{"compound": "Co3Ge", "space_group": "Pm-3m", "method": "r2SCAN", "maximum spin magnetic moment on a single atom [μB]": 1.694}